DFT results

With HSE06, we obtain for Cs2Cu2Cl2IBr (Amm2) (+4.5% uniaxial strain along [001]) a longest center-to-vertex distance in the Cs coordination polyhedron of 3.519 Å and a mean transverse normal strain of -1.383 %.
Calculations on RbKAuAs (P21/m, monoclinic) (ε_biax = -0.75% in the (010) plane) with optB88-vdW yield an E(ε) − E(0) of 0.520 meV atom⁻¹ and a ⟨σ∥⟩ (tension positive) of -0.364 GPa.
Calculations on Sc4InGeC2 (P-6m2, hexagonal) with PBEsol yield a K0 of 98 GPa.
With PBEsol, we obtain for Sr2Ca2MgCdAs2Sb2 (Cm, monoclinic) (remark: doubtful) an electron band mass of 0.14 m_0.